DFT results

| Formula | Symmetry | Method | Result |
|---|---|---|---|
| Y2TaSbO8 | Cm | MACE-MPA-0 (machine-learned potential) | arithmetic mean of the Voigt and Reuss shear moduli 70.59 GPa; modulus of elasticity (Hill average) 174.9 GPa; ν_VRH 0.239; polycrystalline longitudinal sound velocity 5.747 km s⁻¹; transverse acoustic velocity vT in polycrystalline form 3.366 km s⁻¹; Debye temperature ΘD from the average sound velocity 466.5 K |
| In2GaAsSb2 | #156 | PET-OMat-S (machine-learned potential) | arithmetic mean of the Voigt and Reuss shear moduli 21.28 GPa; modulus of elasticity (Hill average) 54.41 GPa; C11 72.78 GPa; C12 27.28 GPa; C13 22.02 GPa; C33 80.13 GPa |